r²SCAN on HSE06 geometries predicts that fluorine at the oxygen position complexed with magnesium at the hafnium position in baddeleyite-type HfO₂ (charge 0, spin 1/2, on the O site with 3 Hf at a mean 2.08 Å, about C1 symmetry, nucleus: O with 3 Hf at 2.03 to 2.16 Å, 2.88 Å from the atom with the most spin) (remark: this charge is never the stable one; in a test radical the isotropic part was over 25% off the all-electron value) has a ¹⁷O A_iso of -6.70 MHz and a ¹⁷O anisotropic hfi parameter (A∥ − a)/2 of -6.90 MHz. rev-vdW-DF2//r²SCAN+rVV10 gives the reaction HBr(g) → Br(surface) + 1/2 H2(g) on rhodium (100) surface, bare before adsorption, with 13.9 × 10¹⁴ Br atoms/cm² adsorbed (1.15 nm² cell) (remark: r2SCAN+rVV10 missed its lab check; a rebuilt layer, which a real surface needn't reach; its electronic state is in doubt) a mean reaction energy between zero coverage and this coverage of -0.80 eV. LAK on r²SCAN geometries predicts that an In atom (with a share of the trapped electrons; neighbours O at 2.07, 2.18, 2.27 and 2.44 Å; nearest metal Ga at 2.59 Å; 2.16 Å from the defect) at an O vacancy holding one H (charge -1; as H on metal; the missing O was bonded to 1 In, 1 Ga and 2 Zn; nearest metals Zn at 1.9 Å, Zn at 2.0 Å, Ga at 2.0 Å, In at 2.2 Å and Zn at 2.8 Å) in amorphous multicomponent oxide with In, Ga and Zn cations in a mole ratio of 1:3:6 (remark: such values missed their lab check, which had only other elements; a learned potential made the glass; it may ionize in a larger cell; metals trap two of the electrons, and in HSE06 such forms are almost never as stable as charge +1; the sign means little, as η is near 1) has a ¹¹⁵In C_Q of 370 MHz and a η_Q of 0.92. RPBE//rev-vdW-DF2 predicts that the elementary step CH₃CH₂OH* → CH₃CHOH* + H* on PF₃-covered Ir(111) with 2.9 preadsorbed PF₃ per nm² (1.03 nm² cell) (remark: not checked against measurements) has a ΔE of reaction with adsorbates at infinite separation of 0.11 eV. DFT-PBEsol predicts that the band of the Si-N stretch of NH2 bonded to Si (mixed with the motion of the slab's own bonds; the higher in wavenumber of 2 such; 4 modes per cell) at the reacting site before the step N-H* + SiMe3(NMe2) → N-SiMe3* + HNMe2 on amorphous Si3N4 with 4.3 NH2 and 4.3 NH per nm² (1.2 nm² cell) (remark: not checked against measurements; one small patch, and a learned potential made the glass; rough, from few k-points) has an infrared intensity per cell, sum of the two in-plane polarizations of 220 km/mol. r²SCAN on HSE06 geometries predicts that sodium at the aluminum position in alpha-Al₂O₃ (charge +1, spin 3/2, about C3 symmetry, nucleus: Al with 6 O at 1.78 to 2.03 Å, 1.96 Å from the atom with the most spin, mean of 3 alike) (remark: the ground state is unsure; the isotropic part lacks core polarization) has an a_iso(²⁷Al) of -4.89 MHz and a ²⁷Al anisotropic hyperfine constant b (A∥ = a + 2b) of 0.25 MHz. PBE0-D3(BJ)/SMD//B3LYP-D4 predicts that H₃PO₄-induced splitting of SnF₃-OSn(OH)₃ (SnO₂ model cluster) at its Sn–O bond under aqueous conditions (3 further explicit waters, etchant at 1 mol/L, a path on which the metal first binds the new group) (remark: this method missed its lab check; the change with temperature is unreliable; rough, as its top isn't a saddle; the metal has fewer neighbors than in many solids, so may react far more easily than its film; the metal may hold too few waters; ωB97M-V's barriers on metals are below measured ones; forms with a further bridge, which can be much lower, were left out) has a log10 of the pseudo-first-order Eyring rate constant per bond in s⁻¹ at 80 °C and 1 mol/L etchant of 3.3 and a log10 of the pseudo-first-order Eyring rate constant per bond in s⁻¹ at 160 °C and 1 mol/L etchant of 4.9. DFT-r2SCAN predicts that GaSb:Sn (F-43m, N_Sn = 2.7×10²⁰ cm⁻³, 1.56% of Ga sites) (periodic array of neutral dopants, at the undoped r2SCAN+rVV10 lattice, no spin-orbit coupling) (remark: not checked against measurements) has a band velocity at the Fermi surface normalized to the undoped band's (corrected for the dopant array's band folding) of 0.98, a retained spectral weight (unfolded band, Fermi surface) of 97 %, a contribution of tin orbitals to the band on the Fermi surface (FS) of 4.6 % and a site-projected band weight at the Fermi surface (replaced atom, before doping) of 0.8 %. DFT (LDA) gives cation-codoped polar orthorhombic HfO₂ containing La (3.12% of cation sites) and V (3.12% of cation sites) (stress-free, one quasi-random Hf30LaVO64 cell, lowest unconstrained path found for polarization reversal in 32 formula units) (remark: not checked against measurements) a ferroelectric switching energy barrier of 39.3 meV per formula unit. DFT-PBEsol gives perovskite-structured RbNbO₃ (stress-free, space group Amm2, pseudocubic axes a ≤ b ≤ c, single domain at 0 K and fixed strain) (remark: the same calculation in r2SCAN+rVV10 missed its lab check; the perovskite cell is probably only metastable; a very soft mode makes the permittivity uncertain along one axis; the soft mode is very sensitive to the pseudopotentials; the cell is polar, so this may be a frozen ferroelectric's response; one mode may be slightly unstable) an ε_s along a of 1300, a static ε_r along b of 17.6 and a c-axis static κ of 17.6. RPBE//rev-vdW-DF2 predicts that C₂H₅ adsorbed on Ru(0001) already carrying 2.9 PF₃ adsorbates per square nanometre (1.02 nm² cell) (remark: the same calculation in rev-vdW-DF2 missed its lab check on clean surfaces) has an E_f (vs. CH₄(g), H₂(g)) of 1.73 eV and a weakening of adsorption relative to the clean surface (positive if weaker) of 0.09 eV. LAK on r²SCAN geometries gives an O atom (neighbours Zn at 2.01 Å (which has 3 O), In at 2.12 Å (5 O), In at 2.15 Å (6 O), In at 2.30 Å (6 O); 2.71 Å from the defect) at an O vacancy (charge 0; the missing O was bonded to 2 In, 1 Ga and 1 Zn; nearest metals Zn at 1.6 Å, Ga at 1.7 Å, In at 2.4 Å, In at 2.6 Å and In at 3.5 Å) in amorphous In-Ga-Zn oxide (In:Ga:Zn = 2:3:1) (remark: such values missed their lab check; a learned potential made the glass) a ¹⁷O QCC (C_Q) of 2.31 MHz and a η_Q of 0.80. DFT-r2SCAN gives platinum diffusion by exchange with a vacancy in nickel silicide (Ni₃Si) (space group Pm3̄m) (on Ni's site, paired with a vacancy of Ni, rich limits set by the pure elements or spontaneous vacancies, ignoring other compounds) (remark: this method missed its lab check; an upper bound; diffusion in real samples may be far faster) a Ni-rich activation energy for diffusion via equilibrium vacancies of 2.57 eV and a Si-rich activation energy for diffusion via equilibrium vacancies of 1.99 eV. HSE06 on r²SCAN geometries gives an In atom (neighbours O at 2.08, 2.11, 2.15, 2.17 and 2.20 Å; nearest metal Zn at 3.12 Å; 2.37 Å from the defect) at an O vacancy with one H 3.1 Å away (charge 0; as H on metal; the missing O was bonded to 1 In, 1 Ga and 2 Zn; the metals nearest to the vacant site are Zn at 1.9 Å, In at 2.2 Å, In at 2.4 Å, Ga at 2.7 Å and Ga at 3.4 Å) in amorphous In-Ga-Zn oxide (In:Ga:Zn = 4:2:3) (remark: a learned potential made the glass; it may ionize in a larger cell; this form is never the stable one in HSE06) a s-projected atomic spin population (PAW sphere) of 0.006 electrons, a p-projected spin density integrated over the atomic PAW sphere of 0.001 electrons and an atomic d spin population ρ_d within the PAW radius of 0.001 electrons. optB86b-vdW on r²SCAN geometries predicts that chromium at the molybdenum position in intermetallic Mo₃Al (space group Pm3̄n) (rich limits set by the pure elements or spontaneous vacancies, ignoring other compounds) (remark: not checked against measurements) has a solution energy of Cr under Mo-rich conditions, relative to bulk Cr of 0.45 eV and a solution energy of Cr under Al-rich conditions, relative to bulk Cr of 0.15 eV. rev-vdW-DF2//r²SCAN+rVV10 predicts that the etch step (*O)3Si(OH) + H2O(g) + H2O(g) → (*O)2Si(OH)2 + *OH + H2O(g) (H2O breaking the Si-O back bond, with a second H2O as the proton's relay) on α-cristobalite SiO2(101) with 4.9 NH2 per nm² (1.63 nm² cell) (remark: not checked against measurements; the surface is metastable, as it has a lower form) has an energy change on co-adsorbing the two unreacted molecules (negative means bound) of -1.09 eV, a ΣE(isolated products) − ΣE(isolated reactants) of 0.58 eV, a reaction energy E_rxn (separated reactants to separated products, best of the sites sampled) of -0.05 eV and a ΔE (separated reactants → adsorbed products) of 0.21 eV.